| Compound | Symmetry | Case | Method | Electron affinity [eV] |
|---|---|---|---|---|
| Ba3CaBi2O9 | P-3m1 | (01-12) surface, ending in half a plane of O over BaBi, from the bulk band edges | HSE06 | 4.95 |
| Al3BrGe3Li4O12 | P-43n | (110) slab, a half layer of AlGe termination above 2 O, from the bulk band edges | HSE06 | 2.49 |
| SrAlSiH | P3m1 | (10-10) surface, ending in AlH over Si, from the bulk band edges | r2SCAN | 4.71 |
| BOS | P1 | (01-1) slab, 2 S termination above 2 B, from the bulk band edges | HSE06 | 3.95 |
| calcite-type BO3V | R-3c | (10-11) slab, a half layer of BO termination above O, from the bulk band edges | HSE06 | 4.33 |
| SSe2 | C2 | (100) slab, Se termination above S, from the bulk band edges | HSE06 | 3.52 |
| Cl4GdLi | I41/a | (001) slab, 2 Cl termination above LiGd, from the bulk band edges | r2SCAN | 4.79 |
| scheelite-type BaO4W | - | (110) slab, O termination above O, from the bulk band edges | r2SCAN | 2.27 |